DFT results

formula, symmetry, system, measured, theory, work function [eV]
PdNiSi2, "Pmn21, #31", "(100) surface plane, d_slab = 5.1 Å", -, r2SCAN, 4.56
rhombohedral Bi, -, "(10-11) surface plane, d_slab = 15.1 Å", "Bi (α-As type, R-3m): work function 4.3 eV", optB86b-vdW, 4.44
ordered Hf0.5Zr0.5N, "C2/m, #12", "(010) surface plane, d_slab = 7.9 Å", -, r2SCAN, 4.00
MoSi2-type Au2Al, -, "(110) surface plane, d_slab = 7.0 Å", -, LDA, 5.11